First-principles data

r2SCAN+rVV10 run on zirconium tin oxide (ZrSn2O4) in C2/m, monoclinic finished: volume = 16.1 Å³ per atom